Within r2SCAN, Th4CSe3(01-15) surface (R-3m, rhombohedral) is found to have a surface energy of 0.95 J m-2.